According to SevenNet-0+D3(BJ) (machine-learned potential), Ga$_{2}$InAlSbAs$_{3}$ [P3m1] (periodic 3/3 multilayer) has a volume per atom of 26 Å³/atom.

At the PBE+D3(BJ) level, a two-dimensional (2D) nanosheet of Ce$_{2}$TeI$_{2}$ shows a work function φ of 3.8 eV.